## MgNSc₂ (space group R3̄m, No. 166)
optB86b-vdW results
atomic volume: 17.5 Å³/atom

## Cd4S2SeTe (space group I-42m)
PBEsol+D3(BJ) results
computed electronic band gap: 0.56 eV